Calculated properties

Compound; System; Theory; Remark; Energy of the solute at its most stable segregation site minus that on a substitutional site in bulk MoSi2 [eV]
Cl_Mo substitutional defect at the (114) symmetric [1-10]-tilt grain boundary in C11b MoSi2; solute coverage of one atom per 0.81 nm²; DFT (PBEsol); "not checked against measurements; the solute relaxes over 1 Å off that site"; -1.99